1. the Σ25 (430)[001] symmetric tilt grain boundary in fcc Ir: PBEsol + spin-orbit coupling + Landauer transport (remark: the same calculation in r2SCAN missed its lab check) ASR (area-specific resistance) 0.433 fΩ m², R̄ 45.6 %, Landauer conductance divided by cross-sectional area 1.054 ×10¹⁵ S/m²